Computed values

Q: What does r2SCAN give for MnPdPtCu (#216)?
A: The N(EF) with SOC is 0.23 per eV per atom.

Task: estimate the r2SCAN result for Sc2TaIr5B2 (P4/mbm).
Answer: N(EF) with SOC 0.30 per eV per atom and cohesive energy including spin-orbit coupling 6.85 eV atom⁻¹

Task: estimate the r2SCAN result for Fr3Be2F8 (R-3m).
Answer: N(EF) with SOC 0.66 per eV per atom

Task: estimate the r2SCAN result for CaTa6C3S6 (#12).
Answer: N(EF) with SOC 0.22 per eV per atom and cohesive energy including spin-orbit coupling 6.70 eV atom⁻¹

Q: What does r2SCAN give for La2RhIrGa (#129)?
A: The N(EF) with SOC is 0.42 per eV per atom.

Q: What does r2SCAN give for MnCo2Pt8 (C2/m)?
A: The N(EF) with SOC is 0.77 per eV per atom and the cohesive energy including spin-orbit coupling is 5.09 eV atom⁻¹.

Q: What does r2SCAN give for Fe2Pd2Au (C2/m)?
A: The N(EF) with SOC is 0.50 per eV per atom.

Task: estimate the r²SCAN+U result for Bi4Co6O19 (#146).
Answer: N(EF) with SOC 0.20 per eV per atom